A scandium–tungsten defect pair (Sc_Hf–W_Hf) in monoclinic HfO2 (in its lowest form at each charge) was studied in hybrid DFT (HSE06) (remark: the supercell may bias an open shell's anisotropy; not checked against measurements), where its lowest principal value of the elastic dipole (positive if it expands the crystal) (charge -1, Fermi level at the valence band top) equals -6.4 eV, its middle principal value of the elastic dipole (positive if it expands the crystal) (charge -1, Fermi level at the valence band top) equals -4.8 eV and its highest principal value of the elastic dipole (positive if it expands the crystal) (charge -1, Fermi level at the valence band top) equals -0.1 eV.
Within DD-r²SCAN, the tin–vacancy pair (Sn_C–V_C) in diamond (C) (in its lowest form at each charge) is found to have a lowest principal value of the elastic dipole (positive if it expands the crystal) (charge -1, Fermi level at the valence band top) of 1.7 eV, a middle principal value of the elastic dipole (positive if it expands the crystal) (charge -1, Fermi level at the valence band top) of 43.3 eV and a highest principal value of the elastic dipole (positive if it expands the crystal) (charge -1, Fermi level at the valence band top) of 50.1 eV.
A silicon–silicon defect pair (Si_Al–Si_Al) in theta-Al2O3 (in its lowest form at each charge) was studied in DFT (r2SCAN) (remark: not checked against measurements), where its lowest principal value of the elastic dipole (positive if it expands the crystal) (charge 0) equals -12.8 eV, its middle principal value of the elastic dipole (positive if it expands the crystal) (charge 0) equals -0.3 eV and its highest principal value of the elastic dipole (positive if it expands the crystal) (charge 0) equals 4.6 eV.
Within DFT (r2SCAN), a lithium–silicon defect pair (Li_Ga–Si_Ga) in wurtzite GaN (P63mc) (in its lowest form at each charge) (remark: not checked against measurements) is found to have a lowest principal value of the elastic dipole (positive if it expands the crystal) (charge -1, Fermi level at the valence band top) of -7.1 eV, a middle principal value of the elastic dipole (positive if it expands the crystal) (charge -1, Fermi level at the valence band top) of -6.6 eV and a highest principal value of the elastic dipole (positive if it expands the crystal) (charge -1, Fermi level at the valence band top) of -3.7 eV.
As on Si's site next to interstitial C in 4H-SiC (P63mc) (in its lowest form at each charge) was studied in DFT (r2SCAN) (remark: not checked against measurements), where its lowest principal value of the elastic dipole (positive if it expands the crystal) (charge -1, Fermi level at the valence band top) equals 10.1 eV, its middle principal value of the elastic dipole (positive if it expands the crystal) (charge -1, Fermi level at the valence band top) equals 13.6 eV and its highest principal value of the elastic dipole (positive if it expands the crystal) (charge -1, Fermi level at the valence band top) equals 38.6 eV.
Within DFT (r2SCAN), a rhodium atom occupying an indium lattice site in zinc blende InP (F-43m) (in its lowest form at each charge) (remark: the spin is unsure) is found to have a lowest principal value of the elastic dipole (positive if it expands the crystal) (charge 0) of -10.0 eV, a middle principal value of the elastic dipole (positive if it expands the crystal) (charge 0) of -5.4 eV and a highest principal value of the elastic dipole (positive if it expands the crystal) (charge 0) of -5.4 eV.
Within DFT (r2SCAN), interstitial platinum in ZrSiO4 (I41/amd) (in the lowest form on its migration path) (remark: a rival form or path lies close; not checked against measurements) is found to have a lowest principal value of the elastic dipole (positive if it expands the crystal) (charge 0) of 11.4 eV, a middle principal value of the elastic dipole (positive if it expands the crystal) (charge 0) of 16.6 eV and a highest principal value of the elastic dipole (positive if it expands the crystal) (charge 0) of 21.4 eV.
Within hybrid DFT (HSE06), a zirconium–lithium defect pair (Zr_Si–Li_i) in quartz (SiO2) (P3221) (in its lowest form at each charge) (remark: not checked against measurements) is found to have a lowest principal value of the elastic dipole (positive if it expands the crystal) (charge +1, Fermi level at the valence band top) of 0.1 eV, a middle principal value of the elastic dipole (positive if it expands the crystal) (charge +1, Fermi level at the valence band top) of 1.5 eV and a highest principal value of the elastic dipole (positive if it expands the crystal) (charge +1, Fermi level at the valence band top) of 11.2 eV.